{"compound": "InGaZnO₄ quenched into the amorphous state at 3 K ps⁻¹", "system": "In atom (bonded to 5 O at 2.08 to 2.21 Å), no defects, quench #7", "method": "r²SCAN", "remark": "such values missed their lab check, which had only other elements; a learned potential made the glass", "¹¹⁵In NMR quadrupolar coupling parameter C_Q [MHz]": -140, "EFG asymmetry parameter η": 0.71}